Calculated properties

Calculations on Al5Mo in R-3c with SCAN (remark: doubtful: it includes the strain energy of another functional's geometry) yield an energy relative to the P321 structure of 2.55 meV/atom.